First-principles data

When a shorted SrRuO₃(001)/BaTiO₃(001)/SrRuO₃(001) MFM stack (tetragonal P4mm ferroelectric, SrO electrode termination) (17 cation planes thick, ending in TiO2, cubic perovskite SrRuO3 strained to fit the film, abrupt single-domain model, with Hf in place of all the outermost cations at its top interface, polarized away from the top interface) is calculated with r2SCAN+rVV10 (remark: not checked against measurements), the ΔΦBn (top interface, vs. stoichiometric interface) is -0.08 eV.

We ran RPBE on r2SCAN+rVV10 geometries on a wurtzite Al₀.₆₇Sc₀.₃₃N(0001) capacitor with short-circuited Al(111) electrodes (8 cation planes thick, ordered alloy with zigzag chains of the rarer cation, fcc Al strained to fit the film, abrupt single-domain model, with 1/3 N added for each outermost cation at its top interface, polarized toward the top interface) (remark: not checked against measurements; an electrode reconstructed; an electrode reconstructed in the reference capacitor) and found that its ΔΦBn (top interface, vs. stoichiometric interface) is -0.25 eV.

We ran PBEsol on r2SCAN+rVV10 geometries on a wurtzite Al₀.₆₇Sc₀.₃₃N(0001) capacitor with short-circuited Pt(111) electrodes (8 cation planes thick, ordered alloy with zigzag chains of the rarer cation, fcc Pt strained to fit the film, abrupt single-domain model, with 1/3 N added for each outermost cation at its top interface, polarized away from the top interface) (remark: not checked against measurements) and found that its ΔΦBn (top interface, vs. stoichiometric interface) is 0.35 eV.

We ran TASK on r2SCAN+rVV10 geometries on (111)-oriented polar orthorhombic Hf₀.₅Zr₀.₅O₂ (space group Pca2_1) between short-circuited (0001)-oriented ruthenium electrodes (hcp ruthenium strained onto a cation-ordered film of 6 cation planes, sharp-interface monodomain model, P relative to the cubic CaF₂-type structure, 1/2 nitrogen atom inserted per terminal cation at the upper interface, polarized from top to bottom) (remark: not checked against measurements) and found that its ΔΦBn (top interface, vs. stoichiometric interface) is 0.34 eV.

When (001)-oriented polar orthorhombic Hf₀.₅Zr₀.₅O₂ (space group Pca2_1) between short-circuited (110)-oriented molybdenum electrodes (8 cation planes thick, ordered alloy, bcc Mo strained to fit the film, abrupt single-domain model, polarization counted from cubic fluorite, with 1 O removed for each outermost cation at its top interface, polarized away from the top interface) is calculated with r2SCAN+rVV10 (remark: not checked against measurements), the ΔΦBn (top interface, vs. stoichiometric interface) is -0.24 eV.

When (001)-oriented polar orthorhombic Hf₀.₅Zr₀.₅O₂ (space group Pca2_1) between short-circuited (110)-oriented tungsten electrodes (8 cation planes thick, ordered alloy, bcc W strained to fit the film, abrupt single-domain model, polarization counted from cubic fluorite, with Ti in place of all the outermost cations at its top interface, polarized toward the top interface) is calculated with r2SCAN+rVV10 (remark: not checked against measurements), the ΔΦBn (top interface, vs. stoichiometric interface) is 0.07 eV.

We ran LDA on r2SCAN+rVV10 geometries on a shorted SrRuO₃(001)/PbTiO₃(001)/SrRuO₃(001) MFM stack (tetragonal P4mm ferroelectric, SrO electrode termination) (17 cation planes thick, ending in TiO2, cubic perovskite SrRuO3 strained to fit the film, abrupt single-domain model, with Sn in place of all the outermost cations at its top interface, polarized toward the top interface) (remark: not checked against measurements; sensitive to spin; a band edge is near the Fermi level in r2SCAN+rVV10, so carriers may spill into the film; sensitive to spin in the reference capacitor; carriers spilled into the film in r2SCAN+rVV10, so barriers and fields reflect a pinned band edge, not the interface in the reference capacitor) and found that its ΔΦBn (top interface, vs. stoichiometric interface) is -0.05 eV.

When the short-circuited TiN(111)/Pca2_1-Hf₀.₅Zr₀.₅O₂(001)/TiN(111) heterostructure with each electrode terminated by its Ti plane (8 cation planes thick, ordered alloy, rock-salt TiN strained to fit the film, abrupt single-domain model, polarization counted from cubic fluorite, with 1/6 O removed for each outermost cation at its top interface, polarized away from the top interface) is calculated with RPBE on r2SCAN+rVV10 geometries (remark: not checked against measurements; the film became distorted at an interface; the reference film became distorted at an interface), the ΔΦBn (top interface, vs. stoichiometric interface) is -0.04 eV.

When ferroelectric t-PbTiO₃(001) (P4mm) between (001)-oriented platinum plates with no voltage across them (17 cation planes thick, ending in PbO, fcc Pt strained to fit the film, single domain, with Ba in place of all the outermost cations at its top interface, polarized toward the top interface) is calculated with LDA on r2SCAN+rVV10 geometries (remark: not checked against measurements; carriers spilled into the film in r2SCAN+rVV10, so barriers and fields reflect a pinned band edge, not the interface), the ΔΦBn (top interface, vs. stoichiometric interface) is -0.85 eV.